* weberite Na2NiCrF7: r2SCAN+U conduction-band effective mass 7.40 m₀
* LaMgCu2Al (I-4m2): DFT (r2SCAN) energy width ΔE of the hyperbolic window 0.00 eV, average interband contribution to Im(ε) in the 800–2500 nm range 39
* Sr4Al5Ge6 (Cmc21): DFT (r2SCAN) g(EF) 0.26 per eV per atom
* (C4H10N2)(C6H6O2) (P-1): r2SCAN+rVV10 shifted to the HSE06 gap n(0) 1.72, electronic part of the relative permittivity (εel) 2.94, n at 589 nm 1.75, long-wavelength birefringence 0.253, birefringence at 589 nm 0.285, constringence 27
* CaLaPdAu (Amm2): DFT (r2SCAN) ε2 at 0.5 eV excluding the intraband (Drude) term 52, ε2 at 0.75 eV excluding the intraband (Drude) term 44, ε2 at 1 eV excluding the intraband (Drude) term 32, ε2 at 1.25 eV excluding the intraband (Drude) term 17, ε2 at 1.5 eV excluding the intraband (Drude) term 11, ε2 at 2 eV excluding the intraband (Drude) term 11
* 3R-Ta2CS2 (R-3m): r2SCAN+rVV10 Ta 5d PDOS per atom integrated over occupied states 3.8, C 2p PDOS per atom integrated over occupied states 3.4, centroid of the occupied C 2p PDOS (EF = 0) -5.10 eV, S 3p PDOS per atom integrated over occupied states 4.4, centroid of the occupied S 3p PDOS (EF = 0) -3.70 eV
* NbRuAs (F-43m): DFT (r2SCAN) conduction-band effective mass 0.32 m₀
* Ba(N3)Cl (P21/m): DFT (r2SCAN) single-crystal elastic constant C44 23.0 GPa, single-crystal elastic constant C55 14.7 GPa, single-crystal elastic constant C66 23.3 GPa, single-crystal elastic constant C15 -5.1 GPa, single-crystal elastic constant C25 1.8 GPa, single-crystal elastic constant C35 -3.3 GPa
* LaCeO2Cl2 (P4mm): hybrid DFT (HSE06) calculated minimum direct band gap 3.48 eV
* LaMn4O(BO3)3 (Cm): r2SCAN+U b-axis hole mass mh,b 4.6 m₀, mh* at 24° from [101] 9.9 m₀, mh* at 19° from [10−1] 27 m₀
* Zr2Zn2Ga (P4/mbm): DFT (r2SCAN) Zr 4d PDOS at EF (states/eV/Zr atom) 0.94, Zn 3d PDOS at EF (states/eV/Zn atom) 0.018, Ga 4s PDOS at EF (states/eV/Ga atom) 0.038, Ga 4p PDOS at EF (states/eV/Ga atom) 0.17
* Pd2CuSi4 (R-3m): DFT (r2SCAN) L* 78, CIELAB a* 3, CIE 1976 b* coordinate 2, chroma C* 3
* CoRuGaSi (F-43m): DFT (r2SCAN) distance between the nearest cobalt and gallium atoms 2.50 Å, distance between the nearest cobalt and silicon atoms 2.50 Å, distance between the nearest ruthenium and gallium atoms 2.50 Å
* LiRa2ReO6 (Fm-3m): DFT (r2SCAN) E_form -2.5 eV atom⁻¹
* ordered KTe0.5Se1.5 (P21/c): r2SCAN+rVV10 effective mass of electrons at an angle of 4° to the crystallographic c axis 0.53 m₀, me* along b 1.1 m₀, effective electron mass at 4° to the a* axis 3.5 m₀
* Ba5RhP (P21/m): r2SCAN+rVV10 g(EF) 0.43 per eV per atom
* Ca2MgPd4Sb3 (P-4m2): DFT (r2SCAN) avg. Bader charge (Ca) 1.45 e, avg. Bader charge (Mg) 1.54 e, avg. Bader charge (Pd) -0.92 e, avg. Bader charge (Sb) -0.25 e
* NbCu (Cmcm): DFT (r2SCAN) mean Nb Bader volume 15.8 Å^3, mean Cu Bader volume 13.8 Å^3
* Ca2Cu3ZnSi4 (P-4m2): DFT (r2SCAN) incompressibility 94 GPa
* Ti3PdIn4 (P4/mmm): DFT (r2SCAN) avg. Bader charge (Ti) 0.87 e, avg. Bader charge (Pd) -0.60 e, avg. Bader charge (In) -0.50 e
* MnGa4O8 (C2/m): r2SCAN+U shifted to the HSE06 gap photon energy at which the direct absorption coefficient reaches 1 μm⁻¹ 3.53 eV, calculated absorption onset energy minus bandgap 0.26 eV, photon energy at which the direct absorption coefficient reaches 10 μm⁻¹ 3.82 eV, coefficient of direct absorption for 589 nm light 0.00 per μm, ideal solar cell efficiency η (thickness L = 0.5 μm, direct absorption) 0.8 %
* Sr3CaPa2P6 (C2/m): r2SCAN+rVV10 shifted to the HSE06 gap n(0) 3.19, electronic part of the relative permittivity (εel) 10.2, n at 589 nm 4.14, long-wavelength birefringence 0.207, birefringence at 589 nm 0.826, photon energy at which the direct absorption coefficient reaches 1 μm⁻¹ 1.71 eV
* AgGa2Se4 (P-42m): r2SCAN+rVV10 E_form -0.5 eV atom⁻¹
* ScGa6Al (P4/mmm): DFT (r2SCAN) g(EF) 0.38 per eV per atom
* KBaSbO4 (I4mm): DFT (r2SCAN) K 3p PDOS per atom integrated over occupied states 6.0, occupied K 3p band center relative to the valence band maximum -11.62 eV, Ba 5p PDOS per atom integrated over occupied states 5.9, occupied Ba 5p band center relative to the valence band maximum -10.48 eV, Sb 5s PDOS per atom integrated over occupied states 0.7, occupied Sb 5s band center relative to the valence band maximum -7.70 eV
* KCaAt3 (Cmcm): r2SCAN+rVV10 E_form -1.5 eV atom⁻¹
* Ta3B2P (P63/mmc): DFT (r2SCAN) Drude plasma energy ħΩ_p 2.68 eV, √⟨v_F²⟩ 4.41 ×10⁵ m/s, electrical resistivity times electron MFP 32.0 ×10⁻¹⁶ Ω m², min. plasma freq. 2.25 eV, maximum Drude plasma frequency 3.38 eV, ρ0λ along the best axis 21.4 ×10⁻¹⁶ Ω m²
* Cs3Tl3SrBr8 (R-3m): r2SCAN+rVV10 E_form -1.6 eV atom⁻¹
* Li3NbO4 (Pmn21): DFT (r2SCAN) modulus of rigidity 30.6 GPa, Young's modulus E 79.0 GPa, Poisson's ratio 0.29, theoretical density 3.31 g/cm³, bulk modulus 59.9 GPa, universal elastic anisotropy index 1.0
* BaAg2SbTe4 (I222): r2SCAN+rVV10 ε2 at 3 eV excluding the intraband (Drude) term 11, ε2 at 5 eV excluding the intraband (Drude) term 7.8
* Ca2Cu17 (R-3m): DFT (r2SCAN) E_form -0.1 eV atom⁻¹
* Ca2ZrPt3Si4 (P-4m2): DFT (r2SCAN) optical dielectric constant (real part, 633 nm) -2.9, optical dielectric constant (imaginary part, 633 nm) 20